{"compound": "dangling bond of Si3≡Si• type near the Si(001)/HfO2 interface", "system": "0.7 Å into the Si from interface 2, the lower (001) face of Si against HfO2, total charge 0, reaction: Si• + H2O → Si-OH + H", "method": "LC-ωPBE", "remark": "one path at one site in one model; the released atom ends up bonded, not free; an end point may not be fully relaxed; more than one step, with one saddle converged; not checked against measurements", "apparent reaction barrier measured from the isolated neutral dangling bond and gaseous H2O [eV]": -0.26}
{"compound": "a Ga dangling bond (backed by two As and one O) near the interface of Al2O3 on Ga-terminated GaAs(001)", "system": "0.5 Å into the GaAs from interface 2, the lower cation-terminated (001) face of GaAs against Al2O3, total charge 0, reaction: Ga• + H2O → Ga-OH + H", "method": "HISS", "remark": "one path at one site in one model; the released atom ends up bonded, not free; not checked against measurements", "apparent reaction barrier measured from the isolated neutral dangling bond and gaseous H2O [eV]": 0.69}
{"compound": "Si dangling bond back-bonded to two O atoms and one Si atom near the SiO2/Si0.75Ge0.25(110) interface (Si0.75Ge0.25 strained to Si)", "system": "1.4 Å into the amorphous SiO2 from interface 1, total charge 0, reaction: Si• + H2O → Si-OH + H", "method": "LC-ωPBE", "remark": "one path at one site in one model; the released atom ends up bonded, not free; an end point may not be fully relaxed; more than one step, with one saddle converged; not checked against measurements", "apparent reaction barrier measured from the isolated neutral dangling bond and gaseous H2O [eV]": 0.52}
{"compound": "threefold-coordinated As with a dangling bond, bonded to one As, one Ga and one In, near the interface of Al2O3 on the As-terminated In0.5Ga0.5As(001) surface", "system": "1.4 Å into the In0.5Ga0.5As from interface 2, the lower As-terminated (001) face of In0.5Ga0.5As against Al2O3, total charge 0, reaction: among the atoms of As• + H2O, a step that breaks O-H and forms As-H", "method": "HSE", "remark": "one path at one site in one model; a more direct path may be much lower; not checked against measurements", "apparent reaction barrier measured from the isolated neutral dangling bond and gaseous H2O [eV]": -0.47}
{"compound": "gallium dangling bond back-bonded to three nitrogen atoms near the interface of Al2O3 with the (0001) surface of Al0.25Ga0.75N", "system": "0.9 Å into the Al0.25Ga0.75N from interface 1, the Ga face, (0001), of Al0.25Ga0.75N against Al2O3, total charge 0, reaction: Ga• + H2O → Ga-OH + H", "method": "r2SCAN+rVV10", "remark": "one path at one site in one model; the released atom ends up bonded, not free; not checked against measurements", "apparent reaction barrier measured from the isolated neutral dangling bond and gaseous H2O [eV]": 1.09, "formation energy of the final state from the neutral dangling bond and gas-phase H2O [eV]": 0.59}
{"compound": "(110) silicon with a SiO2 overlayer", "system": "Si dangling bond (backed by three Si, a centre of the Pb family) near the interface, 0.7 Å into the Si from interface 2, total charge 0, reaction: Si• + H2O → Si-OH + H", "method": "RPBE", "remark": "one path at one site in one model; the bonds that change differ from those named; the released atom ends up bonded, not free; not checked against measurements", "apparent reaction barrier measured from the isolated neutral dangling bond and gaseous H2O [eV]": 1.72}
{"compound": "silicon dangling bond back-bonded to three oxygen atoms near the interface of SiO2 with Si0.5Ge0.5(001) coherently strained to Si", "system": "3.6 Å into the amorphous SiO2 from interface 2, total charge 0, reaction: Si• + H2O → Si-OH + H", "method": "RPBE", "remark": "one path at one site in one model; an end point may not be fully relaxed; not checked against measurements", "apparent reaction barrier measured from the isolated neutral dangling bond and gaseous H2O [eV]": 0.63, "formation energy of the final state from the neutral dangling bond and gas-phase H2O [eV]": 0.00}
{"compound": "dangling bond on a germanium atom with two Ge and one O nearest neighbors, in the vicinity of the SiO2/Ge(001) interface", "system": "0.6 Å into the Ge from interface 1, total charge 0, reaction: Ge• + H2O → Ge-OH + H", "method": "HISS", "remark": "one path at one site in one model; the bonds that change differ from those named; the released atom ends up bonded, not free; an end point may not be fully relaxed; not checked against measurements", "apparent reaction barrier measured from the isolated neutral dangling bond and gaseous H2O [eV]": 1.14, "formation energy of the final state from the neutral dangling bond and gas-phase H2O [eV]": 0.74}
{"compound": "Si₂Ge≡Si• centre near the HfO2/SiO2/Si0.75Ge0.25(001) interface, Si0.75Ge0.25 pseudomorphically strained to Si", "system": "0.4 Å into the Si0.75Ge0.25 from interface 1, the upper (001) face of Si0.75Ge0.25 against SiO2, total charge 0, reaction: Si• + H2O → Si-OH + H", "method": "HSE", "remark": "one path at one site in one model; the released atom ends up bonded, not free; not checked against measurements", "apparent reaction barrier measured from the isolated neutral dangling bond and gaseous H2O [eV]": 0.98}
{"compound": "dangling bond on a silicon atom with two Si and one O nearest neighbors, in the vicinity of the Al2O3/Si(001) interface", "system": "0.6 Å into the Si from interface 1, the upper (001) face of Si against Al2O3, total charge 0, reaction: Si• + H2O → Si-OH + H", "method": "LC-ωPBE", "remark": "one path at one site in one model; the released atom ends up bonded, not free; an end point may not be fully relaxed; more than one step, with one saddle converged; not checked against measurements", "apparent reaction barrier measured from the isolated neutral dangling bond and gaseous H2O [eV]": 0.52}
{"compound": "near-interface Si dangling bond (back bonds: 2 N, 1 O) in Si4O5N2 on Si(001)", "system": "1.9 Å into the amorphous Si4O5N2 from interface 1, total charge 0, reaction: Si• + H2O → Si-OH + H", "method": "r2SCAN+rVV10", "remark": "one path at one site in one model; an end point may not be fully relaxed; more than one step, with one saddle converged; not checked against measurements", "apparent reaction barrier measured from the isolated neutral dangling bond and gaseous H2O [eV]": -0.11}
{"compound": "dangling bond of Si3≡Si• type near the Si(001)/HfSiO4 interface", "system": "0.6 Å into the Si from interface 1, the upper (001) face of Si against HfSiO4, total charge 0, reaction: Si• + H2O → Si-OH + H", "method": "HSE", "remark": "one path at one site in one model; the released atom ends up bonded, not free; an end point may not be fully relaxed; more than one step, with one saddle converged; not checked against measurements", "apparent reaction barrier measured from the isolated neutral dangling bond and gaseous H2O [eV]": 0.79}